According to HSEsol, SrBiSbO6 [P312] (remark: doubtful: it includes the strain energy of another functional's geometry) has an alloy formation enthalpy from the P-31m parent compounds SrBi2O6 and SrSb2O6 of 3.916 meV atom⁻¹.